Simulation summary

Calculations on an O atom (bonded to 3 In and 1 Zn; 3.58 Å from the defect) at interstitial H (charge -1; as H on metal; nearest metals Zn at 1.7 Å, In at 1.9 Å, In at 2.7 Å, In at 3.3 Å and Ga at 3.3 Å) in a-InGaZnO (In:Ga:Zn = 5:1:3) with HSE06 on r2SCAN geometries (remark: such values missed their lab check; a learned potential made the glass; usually not the lowest form at this charge) yield a NQCC C_Q for ¹⁷O of 1.84 MHz.
Calculations on an O atom (bonded to 3 In and 1 Ga; to 2 In and 1 Ga without the defect; 2.89 Å from the defect) at interstitial H (charge -1; as a hydroxyl; nearest metals In at 2.5 Å, In at 2.5 Å, Ga at 2.5 Å, Ga at 2.6 Å and In at 2.6 Å) in a-In-Ga-O (cation ratio In:Ga = 1:2) with r²SCAN (remark: such values missed their lab check; a learned potential made the glass; metals trap two of the electrons, and in HSE06 such forms are almost never as stable as charge +1) yield a NQCC C_Q for ¹⁷O of 2.86 MHz and a quadrupolar asymmetry of 0.36.
With LAK on r2SCAN geometries, we obtain for an O atom (neighbours Ga at 1.82 Å (which has 4 O), Ga at 1.87 Å (5 O), In at 2.19 Å (5 O); 2.65 Å from the defect) at interstitial H (charge -1; as H on metal; nearest metals In at 1.8 Å, Ga at 2.9 Å, Ga at 3.0 Å, Ga at 3.2 Å and Ga at 3.3 Å) in a-In-Ga-O (cation ratio In:Ga = 1:1) (remark: such values missed their lab check; a learned potential made the glass; usually not the lowest form at this charge; the sign means little, as η is near 1) a NQCC C_Q for ¹⁷O of -5.39 MHz and a quadrupolar asymmetry of 0.98.
Calculations on an O atom (bonded to 3 In and 1 Zn; 3.37 Å from the defect) at an O vacancy holding two H (charge +2; as one H on metal and a hydroxyl; the missing O was bonded to 3 In; nearest metals In at 2.0 Å, In at 2.1 Å, In at 2.3 Å, Zn at 3.4 Å and In at 3.6 Å) in a-In-Zn-O (cation ratio In:Zn = 5:1) with HSE06 on r2SCAN geometries (remark: such values missed their lab check; a learned potential made the glass) yield a NQCC C_Q for ¹⁷O of 2.21 MHz.
With r²SCAN, we obtain for an O atom (bonded to 1 Ga and 2 Zn; 2.86 Å from the defect) at an O vacancy holding one H (charge +1; as H on metal; the missing O was bonded to 1 Ga and 3 Zn; nearest metals Zn at 1.7 Å, Zn at 2.1 Å, Zn at 2.2 Å, Ga at 3.0 Å and Zn at 3.4 Å) in a-Ga-Zn-O (cation ratio Ga:Zn = 1:5) (remark: such values missed their lab check; a learned potential made the glass; the sign means little, as η is near 1) a NQCC C_Q for ¹⁷O of 2.86 MHz and a quadrupolar asymmetry of 0.90.
Calculations on an O atom (bonded to 2 Ga and 2 Zn; 3.03 Å from the defect) at an O vacancy holding one H (charge +1; as H on metal; the missing O was bonded to 2 Ga and 1 Zn; nearest metals Ga at 1.6 Å, Zn at 2.6 Å, Ga at 2.7 Å, Ga at 2.9 Å and Ga at 3.1 Å) in a-InGaZnO (In:Ga:Zn = 1:2:1) with LAK on r2SCAN geometries (remark: such values missed their lab check; a learned potential made the glass) yield a NQCC C_Q for ¹⁷O of 3.53 MHz.
With r²SCAN, we obtain for an O atom (bonded to 3 In and 1 Ga at 2.02 to 2.64 Å) in a-In-Ga-O (cation ratio In:Ga = 3:1) (pristine, quenched model 5) (remark: such values missed their lab check; a learned potential made the glass) a NQCC C_Q for ¹⁷O of 2.63 MHz and a quadrupolar asymmetry of 0.71.
With LAK on r2SCAN geometries, we obtain for an O atom (neighbours Zn at 1.97 Å (which has 4 O), Zn at 2.04 Å (4 O), In at 2.09 Å (5 O), In at 2.33 Å (6 O); 2.45 Å from the defect) at an O vacancy (charge 0; the missing O was bonded to 1 Ga and 3 Zn; nearest metals Ga at 1.4 Å, Zn at 1.7 Å, Zn at 1.8 Å, Zn at 2.5 Å and Zn at 3.5 Å) in a-InGaZnO (In:Ga:Zn = 1:3:6) (remark: such values missed their lab check; a learned potential made the glass) a NQCC C_Q for ¹⁷O of -1.30 MHz and a quadrupolar asymmetry of 0.73.
With LAK on r2SCAN geometries, we obtain for an O atom (bonded to 2 Ga and 1 Zn; 3.58 Å from the defect) at interstitial H (charge -1; as H on metal; nearest metals Zn at 1.6 Å, Ga at 1.8 Å, Ga at 2.7 Å, Ga at 2.8 Å and Ga at 2.8 Å) in a-Ga-Zn-O (cation ratio Ga:Zn = 5:1) (remark: such values missed their lab check; a learned potential made the glass; usually not the lowest form at this charge) a NQCC C_Q for ¹⁷O of 5.32 MHz.
Calculations on an O atom (bonded to 3 Ga; 2.43 Å from the defect) at an O vacancy with one H 2.1 Å away (charge -1; as H on metal; the missing O was bonded to 3 Ga; the metals nearest to the vacant site are Ga at 1.4 Å, Ga at 1.6 Å, Ga at 2.2 Å, Ga at 3.2 Å and Ga at 3.6 Å) in non-crystalline Ga2O3 with r²SCAN (remark: such values missed their lab check; a learned potential made the glass; metals trap two of the electrons) yield a NQCC C_Q for ¹⁷O of 5.10 MHz and a quadrupolar asymmetry of 0.59.
With HSE06 on r2SCAN geometries, we obtain for an O atom (bonded to 3 In and 1 Zn at 2.02 to 2.18 Å) in a-InGaZnO (In:Ga:Zn = 4:1:1) (pristine, quenched model 5) (remark: such values missed their lab check; a learned potential made the glass) a NQCC C_Q for ¹⁷O of -2.65 MHz.
Calculations on an O atom (neighbours Ga at 1.97 Å (which has 5 O), In at 2.15 Å (6 O), Zn at 2.16 Å (4 O), Ga at 2.27 Å (5 O); 2.45 Å from the defect) at an O vacancy with one H 3.5 Å away (charge -1; as H on metal; the missing O was bonded to 1 Ga and 3 Zn; the metals nearest to the vacant site are Zn at 1.5 Å, Ga at 1.7 Å, Zn at 2.0 Å, In at 3.3 Å and Ga at 3.5 Å) in a-InGaZnO (In:Ga:Zn = 3:2:1) with LAK on r2SCAN geometries (remark: such values missed their lab check; a learned potential made the glass; metals trap two of the electrons, and in HSE06 such forms are almost never as stable as charge +1) yield a NQCC C_Q for ¹⁷O of 2.37 MHz and a quadrupolar asymmetry of 0.75.